Computed values

CaLaCo4Ge4 in P4/mmm, Zr substituting for La, 1 in 4; r2SCAN meta-GGA; density of states within about 0.4 eV of the Fermi level: 0.605 states/eV per atom
Ru3PdAl4 in Pmmm, neutral Pd-on-Al antisite defect (PdAl) (next to 6 Al, 2 Pd and 6 Ru), supercell of 32 atoms; r2SCAN+D3(BJ); density of states within about 0.4 eV of the Fermi level: 0.465 states/eV per atom